formula & symmetry & method & result \\
\hline
Al$_5$BaNi$_2$ & Immm & r2SCAN meta-GGA & minimum nickel–aluminum bond distance d$_{min}$ 2.29 angstrom; minimum barium–nickel bond distance d$_{min}$ 3.46 angstrom \\
Na2CdMoF8 & C2/m & r2SCAN+U & electron density-of-states effective mass 22 m₀; effective density of states in the conduction band at 300 K 2.6e+21 cm^-3; energy separation to the next conduction band of the same spin 1.91 eV; separation between the spin-up and spin-down conduction band minima 1.09 eV; hole mass 44 m₀; effective hole mass for density of states calculations 13 m₀ \\